DFT results

Os<sub>5</sub>Ir in Amm2 by DFT-HSE06 (remark: doubtful: it includes the strain energy of another functional's geometry) → energy of formation -0.01 eV/atom
In5SbS9 in P31m by SCAN+rVV10 → volume 23.0 Å³/atom
CuHg2GaTe4 in I-42m by PET-OMat-S (machine-learned potential) → lowest optical phonon at the zone centre (negative if imaginary) 30.16 cm⁻¹
VHf<sub>2</sub>TaSi<sub>4</sub> in Pmmm by DFT-r2SCAN → density of states within about 0.2 eV of the Fermi level 0.450 states/eV per atom
Ta<sub>2</sub>W<sub>3</sub>Mo<sub>2</sub> in R-3m by EAM (force field) → bulk modulus 257 GPa
indium monoselenide in I4/mmm by DFT-PBEsol → density of states within about 0.2 eV of the Fermi level 0.165 states/eV per atom, mean Fermi velocity 5.081 10⁵ m/s
Al2TeSe in Ima2 by DFT-r2SCAN → density of states within about 0.4 eV of the Fermi level 0.082 states/eV per atom
Ca<sub>2</sub>Ir<sub>3</sub>As<sub>4</sub> in P4mm, -0.75% [001] uniaxial strain by DFT-r2SCAN → computed band gap 0.00 eV
Ti2Co4GaAl in P4/mmm by DFT (LDA) (remark: doubtful: it includes the strain energy of another functional's geometry) → energy of formation -0.54 eV/atom
TiMnCrO<sub>6</sub> in P312 by DFT-r2SCAN (remark: not the ground state) → energy of formation -2.44 eV/atom
lead zirconate in Pbam, biaxially strained by +2% in the (001) plane by DFT-PBEsol → mean electron mass 0.36 m_e
BaLu<sub>2</sub>O<sub>4</sub> in Fd-3m by TASK → computed band gap 5.03 eV